Calculated properties

MACE-MPA-0 (machine-learned potential) run on W₆CoCu [No. 200] finished: V/N = 14.9 A^3/atom
DFT (PBEsol) run on Ga4N3As [P3m1] finished: heat of formation = -0.28 eV atom⁻¹
PBE+U run on LiAgV2F8 [Cmcm] finished: heat of formation = -2.74 eV atom⁻¹
Stillinger-Weber (force field) run on Cd6S5Se [P-4m2] finished: V/N = 25.3 A^3/atom
DFT (PBEsol) run on LaNi₂Si₃ [No. 191], +0.8% equibiaxial strain in (0001) finished: V/N = 15.0 A^3/atom
MACE-MPA-0 (machine-learned potential) run on Mg₂PCl [No. 160] (remark: without LO-TO splitting) finished: highest Γ-point phonon frequency = 376 cm-1
r2SCAN meta-GGA run on Ge₃C [No. 186] finished: density of electronic states g(E) within roughly 0.2 eV on either side of the Fermi level = 0.133 states/eV per atom
DFT (PBEsol) run on CsTlP₂S₆ [No. 44], +2.4% equibiaxial strain in (100) finished: unit-cell parameter a = 7.043 Å, b lattice parameter = 9.280 Å, cell parameter along the c axis = 8.561 Å, density ρ = 3.511 g/cc, avg. NN distance r_NN = 2.295 Å, shortest S–X distance (X in the first shell) = 1.981 Å